{"formula": "Mn substituting for Ir at the Σ3 (112)[1-10] symmetric tilt grain boundary in IrAl with the CsCl structure", "case": "on an Ir site at a distance of 1.4 Å from the grain boundary plane, 1 solute atom per 0.88 nm² of boundary", "xc": "r2SCAN", "remark": "not checked against measurements", "segregation energy E_seg (zero: solute substituting in bulk IrAl, negative: bound) [eV]": 0.08}